DFT results

According to r²SCAN+rVV10, the band of the umbrella of CH3 bonded to Si (the higher in wavenumber of 2 such; 2 modes per cell) at the reacting site after the step O-H* + HfCl4 → O-HfCl3* + HCl on α-cristobalite SiO2(101) with 2.4 OSiMe3 and 2.4 OH per nm² (1.6 nm² cell) (remark: not checked against measurements; one of several forms of this termination; the product may have lower forms) has an infrared intensity (per cell, field normal to the surface) of 13 km/mol.